We ran r2SCAN + harmonic transition-state theory on an O vacancy near the interface of monoclinic HfO2(001) on amorphous SiO2 (6.0 Å into the amorphous SiO2 from interface 1, total charge 0, reaction: Si-Si + a free H atom → Si• + H-Si, or a bridge of H) (remark: one path at one site in one model; only H's modes are counted; no tunnelling; not checked against measurements) and found that its KIE (kH/kD) of the forward reaction at 125 °C is 1.4, its KIE (kH/kD) of the forward reaction at 400 °C is 1.4, its kr,H/kr,D at 125 °C is 4.2 and its kr,H/kr,D at 400 °C is 2.3. When an O vacancy near the interface of monoclinic ZrO2(001) on amorphous SiO2 (0.2 Å into the monoclinic ZrO2 from interface 1, total charge +1, reaction: H in the O vacancy → the vacancy + H on a nearby anion) is calculated with r2SCAN + harmonic transition-state theory (remark: one path at one site in one model; a route with other bond changes is lower; only H's modes are counted; no tunnelling; not checked against measurements), the KIE (kH/kD) of the forward reaction at 125 °C is 2.2, the KIE (kH/kD) of the forward reaction at 400 °C is 1.7, the kr,H/kr,D at 125 °C is 4.0 and the kr,H/kr,D at 400 °C is 2.5. We ran r2SCAN + harmonic transition-state theory on host Si-O bond close to the interface of an amorphous La2O3 film on amorphous SiO2 (2.7 Å into the amorphous SiO2 from interface 1, total charge 0, reaction: Si-O + a free H atom → Si• + H-O) (remark: one path at one site in one model; an end point may not be fully relaxed; may include a change elsewhere in the stack; more than one step, with one saddle converged; the path dips below its start; only H's modes are counted, with one too many at the saddle; no tunnelling; not checked against measurements) and found that its KIE (kH/kD) of the forward reaction at 125 °C is 0.2 and its KIE (kH/kD) of the forward reaction at 400 °C is 0.5. When host Zn-O bond close to the interface of an amorphous Al2O3 film on amorphous InGaZn4O7 (0.1 Å into the amorphous InGaZn4O7 from interface 2, total charge 0, reaction: Zn-O + H2O → Zn-OH + H-O) is calculated with r2SCAN + harmonic transition-state theory (remark: one path at one site in one model; the bonds that change differ from those named; an end point may not be fully relaxed; more than one step, with one saddle converged; only H's modes are counted, with one too many at the saddle; no tunnelling; not checked against measurements), the KIE (kH/kD) of the forward reaction at 125 °C is 1.0 and the KIE (kH/kD) of the forward reaction at 400 °C is 1.0.